When strontium tungsten vanadium oxide (Sr2WVO6) (Fm-3m, cubic) is calculated with r²SCAN, the largest spin moment on one atom is 2.220 μB.